Computed values

r2SCAN with spin–orbit coupling run on cubic CaCeF6 (calcium cerium fluoride) in Fm-3m, #225 finished: valence-band spin splitting = 0.00 meV, valence-band linear Rashba/Dresselhaus spin-splitting coefficient = 0.00 eV Å, spin splitting Δ_CB = 0.00 meV, coefficient α of the linear-in-k spin splitting in the conduction band = 0.00 eV Å
r2SCAN+rVV10 run on monoclinic Au2GeV2Se4 in P21/c, #14 finished: mean Au Bader volume = 22.1 Å³, mean Ge Bader volume = 14.9 Å³, mean V Bader volume = 10.0 Å³, mean Se Bader volume = 24.0 Å³